First-principles data

monoclinic PtAg$_2$ [P2/m, #10], (001) face, d$_{slab}$ = 12.3 Å by r2SCAN+SOC → work function φ 4.54 eV
W2IrRh [P4/mmm], (110) surface, 7.7 Å film by SG4 → work function φ 4.69 eV